Simulation summary

Mg5Pt4Ge (space group P4/mmm)
functional: r2SCAN meta-GGA
remark: elastically unstable
crystallographic density D$_{x}$: 10.1 g/cm3

BaSr$_{2}$Pt$_{7}$B$_{2}$ (space group R$\bar{3}$m, #166)
functional: r2SCAN meta-GGA
mean Bader atomic volume of barium: 20.1 Å3
mean Bader atomic volume of strontium: 17.4 Å3
mean Bader atomic volume of platinum: 20.8 Å3
mean Bader atomic volume of boron: 6.6 Å3

Ni$_{9}$Sn$_{2}$Te (space group P4/mmm, #123)
functional: r2SCAN meta-GGA
ε′(633 nm): -11
imaginary part of the relative permittivity at 633 nm: 20

In2PaTaO8 (space group Cmmm)
functional: r2SCAN meta-GGA
mean Bader atomic volume of indium: 11.7 Å3
mean Bader atomic volume of protactinium: 15.9 Å3
mean Bader atomic volume of tantalum: 9.1 Å3
mean Bader atomic volume of oxygen: 13.8 Å3